First-principles data

formula, space group, functional, remark, magnetic moment [μB per atom]
BaPaP₂, R3̄m, r²SCAN, the magnetic order is undecided, 0.0
LuBeAlC2, P2/m, r2SCAN+rVV10, -, 0.0
beta-HfNI, -, HSE06+D3, -, 0.0
Ge₂As₂SeCl₄, Imm2, r2SCAN+D4, -, 0.0
K₂Hg₂SnSb, P6̄m2, r²SCAN, the magnetic order is undecided, 0.1
ThHfO4, P2/c, r²SCAN, -, 0.0
K2Zn3SiAs4, C222, r²SCAN, -, 0.0
ThFe4P12, Im-3, r²SCAN, -, 0.0
AgPb₂InS₄, C2/m, r2SCAN+rVV10, -, 0.0
Li2Cd3PbBi4, P4/mmm, r²SCAN, -, 0.0
LaAgF4, P21/m, r²SCAN, -, 0.0
B2 PdCu, Pm-3m, r²SCAN, -, 0.0
NaLaNb4O12, P2, r²SCAN, -, 0.0
K₃PtH₆, P3̄m1, PBEsol, -, 0.1
Mg₃Rh₅, Im3̄m, r²SCAN, the magnetic order is undecided, 0.0
Zn₃BeTe₄, R3m, r2SCAN+rVV10, -, 0.0